| crystal | space group | theory | cell volume per atom [A^3/atom] |
|---|---|---|---|
| trigonal Ba2ScAl3O8 | P3 | OFR2 | 15.5 |
| tetragonal Cd2Hg2ZnSe5 | I-4m2 | DFT-HSE06 | 28.0 |
| orthorhombic Fe2NiRhGe8 | Immm | DFT-PBEsol | 17.2 |
| Sn2TaTe6 | C2/m | rev-vdW-DF2 | 30.7 |